Computed values

crystal	symmetry	case	method	remark	result	expt.
Bi2Ge2Po2Te3	#156	-	r2SCAN+D4	-	density 7.78 g/cm³; energy above competing phases 48 meV/atom	-
C15 LuIr2	-	-	PBE	-	formation energy -0.79 eV per atom	-
NiFe2O4	R3m	-	r2SCAN+U	-	volume 10.6 Å³ per atom	-
LiTl3F6	#225	-	r²SCAN	-	formation energy -2.23 eV per atom	-
Co3FeSe8	#148	double counting: fixed, kelvin: 600	PBEsol+DMFT at 600 K with a fixed double counting, paramagnetic	-	paramagnet's gap by DMFT 0.0 eV; mass enhancement by DMFT 2.3; electronic heat capacity coefficient γ by DMFT, per formula unit 66.5 mJ/(mol K²); paramagnet's largest lasting local moment along one axis by DMFT 0.7 μB; largest instantaneous local moment along one axis by DMFT 1.61 μB	-
CsBa2Fe2F11	#139	-	r2SCAN+U	-	density 4.33 g/cm³; energy above competing phases -6 meV/atom	-
NbB	#62	-	the RPA on formation and cohesion (on PBEsol's orbitals)	-	formation energy by the RPA -0.84 eV per atom	-
Ra2BaTeO6	#225	-	HSE06	-	theoretical least direct gap 5.02 eV	-
RuReCl6	P-31m	-	r²SCAN	-	formation energy -0.78 eV per atom	-
SrIrGeSb2	I4mm	-	r²SCAN	-	formation energy -0.55 eV per atom	-
Na3AgBi2O6	C2	-	r²SCAN	-	formation energy -1.27 eV per atom	-
MgPd2Sb	Fm-3m	-	r²SCAN	-	bulk modulus 119 GPa	-
ordered Lu2W1.5Mo1.5O12	#18	-	r²SCAN	-	magnetic moment 0.00 μB per atom	-
AgCoP2Se6	P2/c	-	r2SCAN+rVV10	-	density 5.24 g/cm³; energy above competing phases -9 meV/atom; cohesive energy 3.37 eV/atom	-
Sm3Mg2N5S2	#129	-	r2SCAN+rVV10	4f levels left out	theoretical least direct gap 0.21 eV	-
manganochromite (MnCr2O4)	-	-	r2SCAN+U	-	formation energy -2.34 eV per atom	-
TiNiSi	#189	compare: structure	PBE against the same structure	-	energy in PBE above the lower structure in its try's report 39 meV per atom	-
Nb6SbTe	Pm-3	-	r²SCAN	-	volume 18.3 Å³ per atom	-
Al2TiO5	#38	-	r2SCAN+rVV10	-	volume 10.2 Å³ per atom	-
cubic CuFe2O4	#227	-	r2SCAN+rVV10	the magnetic order is undecided	magnetic moment 0.14 μB per atom	saturation moment per atom 0.186 μB (inverse spinel)
Tl2NbVO6	#44	-	r²SCAN	-	density 7.47 g/cm³; energy above competing phases 91 meV/atom; cohesive energy 5.37 eV/atom	-
SiB2O5	#1	-	r²SCAN	-	density 1.98 g/cm³; energy above competing phases 36 meV/atom; cohesive energy 6.59 eV/atom	-
NpGeTe	I4/mmm	-	r2SCAN+rVV10	-	largest atomic moment 3.52 μB; magnetisation 0.00 T; size of the spin polarisation at Fermi level 0.0 %	-
NaSrAgC4	#160	-	r²SCAN	-	density 2.61 g/cm³; energy above competing phases 374 meV/atom; cohesive energy 4.90 eV/atom	-